| compound | space group | case | theory | remark | result |
|---|---|---|---|---|---|
| Sc2TiO5 | Cmc21, orthorhombic | - | DFT-r2SCAN | signs depend on the cell's orientation | ionic contribution to the Pockels coefficient r51 -3.21 pm/V; ionic contribution to the Pockels coefficient r33 -0.98 pm/V; ionic contribution to the Pockels coefficient r13 -0.51 pm/V; ionic contribution to the Pockels coefficient r42 0.22 pm/V; ionic contribution to the Pockels coefficient r23 -0.17 pm/V |
| cubic spinel ZnGa2O4 | - | XPS Zn 2p signal, reference: zinc, in space group 194 | DFT-r2SCAN | - | core-level binding energy referenced to the VBM 1019.34 eV; core-level binding energy shift -2.46 eV; core-level shift in the initial-state approximation -4.65 eV; relaxation contribution to the binding energy shift 2.19 eV |